TaNbO4 (P21/c) | MACE-MPA-0 (machine-learned potential) | volume 12.1 Å³/atom
HgPbO$_3$ (R32, #155) | SevenNet-l3i5 (machine-learned potential) | Voigt–Reuss–Hill shear modulus 21.06 GPa | Young's modulus E in the Hill approximation 59.24 GPa | stiffness matrix element C11 159.9 GPa | stiffness matrix element C12 117.9 GPa | stiffness matrix element C13 74.55 GPa | stiffness matrix element C33 124.0 GPa
CuSnO$_2$ (P4mm, #99), -1.5% uniaxial strain along [100] | LDA | electronic density of states near the Fermi level (within about 0.2 eV) 0.361 states/eV per atom | mean magnitude of the group velocity on the Fermi surface 3.843 10⁵ m/s | stress along the uniaxial loading direction (positive for tension) -2.195 GPa
Li$_2$AgBi (F$\bar{4}$3m, #216), +0.5% uniaxial strain along [001] | r2SCAN+D4 | electronic density of states near the Fermi level (within about 0.2 eV) 0.020 states/eV per atom